Calculations on near-surface outward diffusion of atomic H in the Si-terminated CoSi2(111) slab (the most weakly bound atom of an adsorbed layer of 10.1 H atoms/nm² (5 per cell), with the others left on the surface, from its most stable site up to 2.58 Å deep to that on the surface, no tunneling) with RPBE + harmonic transition-state theory on rescaled rev-vdW-DF2 geometries and vibrations (remark: not checked against measurements; the thin clean slab is slightly more stable with its upper planes slid; rough, as the saddle is mainly a motion of other atoms; the saddle leads to a state with another adatom moved) yield a log10 of the rate coefficient in 1/s at 200 °C of 8.1, a log10 of the rate coefficient in 1/s at 300 °C of 9.0 and a log10 of the rate coefficient in 1/s at 400 °C of 9.6. With RPBE + harmonic transition-state theory on rescaled rev-vdW-DF2 geometries and vibrations, we obtain for N out-diffusion at the Al-terminated θ-CuAl2(001) surface (weakest-bound N_ads of 7 per cell (9.6 atoms nm⁻²), starting 2.15–4.3 Å below the surface and ending in the first 2.15 Å below it, both at minimum-energy sites, coadsorbates staying on the surface) (remark: not checked against measurements; the layer reconstructs the surface, and other reconstructions may be lower; a whole plane shifted sideways, so it may depend on the slab's size; metastable, as a structure with another adatom moved lies lower; a lower minimum on the inner side makes the barrier from there higher; the saddle leads to a state with another adatom moved) a log10 of the rate coefficient in 1/s at 200 °C of 1.7, a log10 of the rate coefficient in 1/s at 300 °C of 3.7 and a log10 of the rate coefficient in 1/s at 400 °C of 5.1. With transition-state theory on PBE0-D3(BJ) with Lindemann falloff, we obtain for the gas-phase reaction AlHBr2 → AlBr + HBr (remark: the same calculation in ωB97M-V missed its lab check on main-group rates) a log10 of the pressure-dependent rate constant in s⁻¹ at 300 °C and 100 Pa of N2 of -10.9. With transition-state theory on r2SCAN+rVV10, we obtain for the reaction Si-N + H2 → Si-H + H-N of one molecule with one Si-N bond in silicon-rich hydrogenated amorphous silicon nitride (SiN:H) with 13% H (modelled as Si52N56H16) (at one 1.79 Å bond picked for a low product, with the attacked Si bonded to 3 N and 1 Si, and the leaving N to 3 Si at angles of 111° and 128° to the bond) (remark: not checked against measurements; the glass is a bond-switching model; may be several orders of magnitude too high; no tunnelling or back reaction) a log10 rate coefficient (s⁻¹, molecule already at the bond, 25 °C) of -15.7 and a reaction rate per bond at 25 °C in equilibrium with a gas reservoir at 1 bar (log10 of the value in s⁻¹) of -25.4.